Computed values

Task: estimate the r2SCAN+rVV10 on rev-vdW-DF2 geometries result for an ordered monolayer of the carboxylic acid C12H24O3 (R-COOH → RCOO* + ½ H2, R = 11-hydroxyundecyl) on Au(111) (clean surface) (remark: this kind of calculation missed its lab check; without the herringbone reconstruction).
Answer: surface density that minimises the energy per adsorbed molecule (3.92, 4.58 and 5.49 compared) 5.49 molecules/nm²

Task: estimate the DD-r2SCAN result for Ga on Si's site next to interstitial C in 4H-SiC (P63mc) (in its lowest form at each charge) (remark: its two charges lie on unlike sites or axes; not checked against measurements).
Answer: charge-state transition level (+/0) referenced to the VBM 1.66 eV, pressure dependence of the (+1/0) level above E<sub>V</sub>, d(E<sub>T</sub> − E<sub>V</sub>)/dP 0 meV/GPa and linear pressure coefficient of E<sub>CBM</sub> − ε(+1/0) 3 meV/GPa